DFT results

| Crystal | Theory | Remark | Distance to the nearest Rh atom at the step's foot [Å] | Bader atomic charge at the step foot [e] | Absolute Hirshfeld spin magnetic moment at the base of the step [Bohr magnetons] |
|---|---|---|---|---|---|
| one adsorbed Rh atom at an A-type step (square microfacet) of Rh(111) with an alternating Rh–Al step edge | GGA-PBEsol | the added element's arrangement is assumed | 2.51 | -0.36 | 0.00 |